Simulation summary

- tetragonal Co1 In1 Sc2 [P4/mmm], -0.5% biaxial strain in the (100) plane: WC calculated band gap 0.0 eV
- monoclinic Br1 I2 [C2], +3% uniaxial strain along [010], other dimensions held: HSE12s+SOC calculated band gap 1.9 eV
- RuPt [R-3m]: DFT (PBEsol) ρ 17.30 g/cc, mean NN distance 2.634 Å, unit-cell parameter a 2.705 Å, unit-cell edge length c 26.91 Å, Ru-site bond length averaged over the 12 nearest neighbours 2.683 Å
- orthorhombic Al3 Ir2 Rh1 [Cmmm], -2% biaxial strain in the (001) plane: r2SCAN meta-GGA mean atomic volume 13 Å³/atom
- monoclinic Cu1 Li5 O4 [C2/m], -1% biaxial strain in the (100) plane: HSE06 hybrid DFT mean atomic volume 9 Å³/atom
- tetragonal Te1 V2 [P4/nmm]: r2SCAN+D3(BJ) ρ 7.124 g/cc, mean NN distance 2.659 Å, unit-cell parameter a 3.213 Å, unit-cell edge length c 10.36 Å, average first-shell bond length around the V site 2.833 Å
- tetragonal Ge1 Hg1 Rb2 Se4 [I-42m]: HSE06 hybrid DFT ρ 5.132 g/cc, mean NN distance 2.703 Å, unit-cell parameter a 8.382 Å, unit-cell edge length c 6.999 Å, Rb-site bond length averaged over the 14 nearest neighbours 3.769 Å
- Y2Ag2SeS3 [Cm]: r2SCAN meta-GGA harmonic average of the effective mass of holes over crystal directions 0.456 m0, ω_max(Γ) of the simulation cell 288.4 cm⁻¹, ΔH_mix relative to YAgS2 (C2/m) and YAgSe2 (C2/m) 5.378 meV atom⁻¹
- monoclinic Br1 Cl4 I1 Tl2 Zr1 [Cm], +4.5% biaxial strain in the (001) plane: DFT-LDA calculated band gap 2.4 eV
- monoclinic Al3 As1 P1 Sb1 [Cm], at 0.5 GPa: r2SCAN meta-GGA frequency of the lowest Γ-point optical mode (negative values denote imaginary frequencies) 83.80 cm⁻¹, lattice thermal conductivity at room temperature, averaged over x, y and z 37.40 W/mK, lattice thermal conductivity (κ_xx + κ_yy + κ_zz)/3 at room temperature with one isotope per element 37.96 W/mK
- tetragonal Co2 Ni1 Ta1 [P4/mmm]: r2SCAN+rVV10 mean atomic volume 12 Å³/atom
- Sr2N2H [C2/c]: r2SCAN+SOC D(E) averaged from about 0.4 eV below to about 0.4 eV above E_F 0.387 states/eV per atom
- monoclinic Al1 La1 S1 Se1 [Pm], +0.8% biaxial strain in the (001) plane: PET-OMAD-S (machine-learned potential) mean atomic volume 23 Å³/atom
- LaCo2Ge2 [I4/mmm]: LDA (VWN) D(E) averaged from about 0.2 eV below to about 0.2 eV above E_F 0.906 states/eV per atom
- monoclinic Ag2 Ga2 Ge1 O6 [C2/m], at 3 GPa: HSE06 hybrid DFT calculated band gap 2.5 eV
- MgCdSe2 [P-4m2]: optB88-vdW ΔH_mix relative to MgSe (F-43m) and CdSe (F-43m) -0.513 meV atom⁻¹
- tetragonal Al2 As2 In1 P1 [I-4m2], at 2 GPa: r2SCAN meta-GGA frequency of the lowest Γ-point optical mode (negative values denote imaginary frequencies) 67.67 cm⁻¹, lattice thermal conductivity at room temperature, averaged over x, y and z 22.37 W/mK, in-plane (⊥ c) lattice thermal conductivity at room temperature 26.12 W/mK, lattice thermal conductivity (κ_xx + κ_yy + κ_zz)/3 at room temperature with one isotope per element 22.41 W/mK
- monoclinic Ag2 In1 Mn1 O4 [C2/m]: DFT (PBEsol) heat of formation -1.1 eV atom⁻¹
- monoclinic Hf2 Lu2 O7 [C2/m]: MACE-MPA-0 (machine-learned potential) heat of formation -3.7 eV atom⁻¹
- CsKAuBi [Ama2]: DFT (PBEsol) calculated E_g^dir 0.994 eV
- ZnSiN2 [R3m]: PBEsol on HSE06 bands + spin-orbit coupling in-plane (ab) hole mobility at room temperature 72.35 cm²/Vs, μ_h along c at room temperature 11.96 cm²/Vs, average μ_h in the strain plane at room temperature 42.16 cm²/Vs, hole mobility μ_h normal to the plane of strain at room temperature 72.35 cm²/Vs
- orthorhombic In1 Sc1 Te3 [Cmc2_1]: rVV10 calculated band gap 0.3 eV
- RbTlTeSe4 [Cm]: r2SCAN meta-GGA calculated band gap 1.0 eV
- tetragonal In1 Pt2 Sb1 Ti2 [I-42d]: DFT (PBEsol) single-crystal elastic constant C33 207.8 GPa, single-crystal elastic constant C44 65.01 GPa, Poisson's ratio (Voigt–Reuss–Hill average) 0.330, speed of sound (longitudinal, polycrystalline) 4.663 km/s, aggregate shear-wave velocity V_S 2.347 km/s, Debye characteristic temperature from elastic data 291.3 K